- NiSeO4 (space group C2/c): r²SCAN+U net spin moment 0.00 μB per atom